crystal, case, theory, remark, binding energy (positive if bound) relative to 2 separate atoms of interstitial H 4.1 Å into the amorphous SiO2 (Fermi level at the CBM of amorphous InGaZnO4) [eV]
V_O + 2 H near the a-SiO₂/a-InGaZnO₄ interface, "a-SiO₂ side of interface 1, d = 1.6 Å", DFT-HSE06, one site in one model; includes a wider rearrangement of the stack; its depth differs with its charge; not checked against measurements, 1.77